Calculated properties

| Compound | System | Method | Remark | Result |
|---|---|---|---|---|
| diamond (space group Fd-3m) doped with 1.56 at.% substitutional arsenic on carbon sites (2.8×10²¹ atoms/cm³) | periodic array of neutral dopants, at the undoped r2SCAN lattice, no spin-orbit coupling | TASK on r²SCAN geometries | the same calculation in HSE06 missed its lab check; the Fermi level is uncertain | Fermi level relative to the valence band maximum 4.518 eV |
| H_O-doped rutile-type GeO<sub>2</sub> (P42/mnm) at 3.12% O-site occupancy (2.2×10^21 cm^-3) | periodic array of neutral dopants, at the undoped r2SCAN lattice, no spin-orbit coupling | HSE06 on r²SCAN geometries | this method missed its lab check; the band is ill-defined, so it's taken as rigid; dopant states pin the Fermi level, so the carrier count is an estimate | Fermi level relative to the valence band maximum 5.029 eV; increase in the optical gap ΔE<sub>g</sub>,opt 1.479 eV |
| AlSb (F-43m) with Se on 6.25% of the Sb sites (1.1×10²¹ cm⁻³) | periodic array of neutral dopants, at the undoped r2SCAN+rVV10 lattice, no spin-orbit coupling | LAK on r²SCAN geometries | the same calculation in HSE06 missed its lab check; the sampled k-points may miss some valleys | Fermi level relative to the valence band maximum 1.834 eV |
| ZnO (space group P6_3mc) doped with 5.9×10²⁰ cm⁻³ of Sc replacing 1.39% of the Zn atoms | periodic array of neutral dopants, at the undoped r2SCAN lattice, no spin-orbit coupling | LAK on r²SCAN geometries | the same calculation in HSE06 missed its lab check | Fermi level relative to the valence band maximum 2.317 eV; increase in the optical gap ΔE<sub>g</sub>,opt 0.942 eV; electron optical effective mass 0.402 m_0; Drude plasma frequency 1.42 eV |
| MgZnO2 (Pmc21) with Ga on 3.12% of the Zn sites (6.6×10²⁰ cm⁻³) | ordered alloy, periodic array of neutral dopants, at the undoped r2SCAN lattice, no spin-orbit coupling | LAK on r²SCAN geometries | the same calculation in HSE06 missed its lab check | Fermi level relative to the valence band maximum 3.537 eV; increase in the optical gap ΔE<sub>g</sub>,opt 0.689 eV; electron optical effective mass 0.440 m_0; Drude plasma frequency 1.44 eV |
| MgZnO<sub>2</sub>:Mo (space group Pmc2₁) with Mo substituting 6.25% of Mg, [Mo_Mg] = 1.3×10²¹ cm⁻³ | ordered alloy, periodic array of neutral dopants, at the undoped r2SCAN lattice, site symmetry 1, no spin-orbit coupling | HSE06 on r²SCAN geometries | this method missed its lab check; another form is close in energy, and other methods may prefer it | Fermi level relative to the valence band maximum 4.783 eV; increase in the optical gap ΔE<sub>g</sub>,opt 0.941 eV; electron optical effective mass 0.511 m_0; Drude plasma frequency 1.89 eV |
| wurtzite CdS (P6₃mc) in which 1.39% of the S sites hold I, a dopant density of 2.8×10²⁰ cm⁻³ | periodic array of neutral dopants, at the undoped r2SCAN+rVV10 lattice, no spin-orbit coupling | r2SCAN | the same calculation in HSE06 missed its lab check | Fermi level relative to the valence band maximum 2.334 eV; increase in the optical gap ΔE<sub>g</sub>,opt 0.766 eV; electron optical effective mass 0.305 m_0; Drude plasma frequency 1.12 eV |
| ZnSe (F-43m) with Br on 3.12% of the Se sites (6.9×10²⁰ cm⁻³) | periodic array of neutral dopants, at the undoped r2SCAN lattice, no spin-orbit coupling | r2SCAN | the same calculation in HSE06 missed its lab check; the sampled k-points may miss some valleys | Fermi level relative to the valence band maximum 2.993 eV; increase in the optical gap ΔE<sub>g</sub>,opt 1.265 eV; electron optical effective mass 0.395 m_0; Drude plasma frequency 1.55 eV |
| C-substituted BAs (F-43m, B-site dopant fraction 6.25%, dopant concentration 2.3×10²¹ cm⁻³) | periodic array of neutral dopants, at the undoped r2SCAN lattice, no spin-orbit coupling | TASK on r²SCAN geometries | the same calculation in HSE06 missed its lab check; the band is ill-defined at some k-points; the Fermi level is uncertain | Fermi level relative to the valence band maximum 1.877 eV |
| InN (P63mc) with Se on 1.39% of the N sites (4.5×10²⁰ cm⁻³) | periodic array of neutral dopants, at the undoped r2SCAN lattice, no spin-orbit coupling | TASK on r²SCAN geometries | the same calculation in HSE06 missed its lab check | Fermi level relative to the valence band maximum 1.758 eV; increase in the optical gap ΔE<sub>g</sub>,opt 1.279 eV; electron optical effective mass 0.308 m_0; Drude plasma frequency 1.41 eV |
| InN (space group P6_3mc) doped with 8.9×10²⁰ cm⁻³ of C replacing 2.78% of the In atoms | periodic array of neutral dopants, at the undoped r2SCAN lattice, site symmetry m, no spin-orbit coupling | TASK on r²SCAN geometries | the same calculation in HSE06 missed its lab check | Fermi level relative to the valence band maximum 1.900 eV; increase in the optical gap ΔE<sub>g</sub>,opt 1.479 eV; electron optical effective mass 0.447 m_0; Drude plasma frequency 1.66 eV |
| Sn-substituted GaSb (F-43m, Ga-site dopant fraction 6.25%, dopant concentration 1.1×10²¹ cm⁻³) | periodic array of neutral dopants, at the undoped r2SCAN+rVV10 lattice, no spin-orbit coupling | HSE06 on r²SCAN geometries | this method missed its lab check; the sampled k-points may miss some valleys | Fermi level relative to the valence band maximum 1.376 eV; increase in the optical gap ΔE<sub>g</sub>,opt 0.586 eV; electron optical effective mass 0.199 m_0; Drude plasma frequency 2.76 eV |
| cubic BN (F-43m) with Se on 3.12% of the N sites (2.7×10²¹ cm⁻³) | periodic array of neutral dopants, at the undoped r2SCAN lattice, no spin-orbit coupling | r2SCAN | the same calculation in HSE06 missed its lab check; the Fermi level is uncertain | Fermi level relative to the valence band maximum 5.261 eV |
| InGaZnO4 (R3m) with I on 1.56% of the O sites (7.7×10²⁰ cm⁻³) | crystal with Ga and Zn in separate layers, periodic array of neutral dopants, site beside 1 Ga and 3 Zn, at the undoped r2SCAN lattice, no spin-orbit coupling | TASK on r²SCAN geometries | the same calculation in HSE06 missed its lab check | Fermi level relative to the valence band maximum 3.606 eV; increase in the optical gap ΔE<sub>g</sub>,opt 0.938 eV; electron optical effective mass 0.386 m_0; Drude plasma frequency 1.65 eV |
| α-Ga2O3 (R-3c) with Ce on 1.56% of the Ga sites (6.5×10²⁰ cm⁻³) | periodic array of neutral dopants, at the undoped r2SCAN lattice, no spin-orbit coupling | TASK on r²SCAN geometries | the same calculation in HSE06 missed its lab check; dopant states pin the Fermi level, so the carrier count is an estimate | Fermi level relative to the valence band maximum 4.926 eV |
| GaAs (F-43m) with Hf on 3.12% of the Ga sites (6.9×10²⁰ cm⁻³) | periodic array of neutral dopants, at the undoped r2SCAN lattice, no spin-orbit coupling | r2SCAN | the same calculation in HSE06 missed its lab check; the band is ill-defined, so it's taken as rigid; the sampled k-points may miss some valleys; dopant states pin the Fermi level, so the carrier count is an estimate | Fermi level relative to the valence band maximum 1.445 eV; increase in the optical gap ΔE<sub>g</sub>,opt 0.542 eV |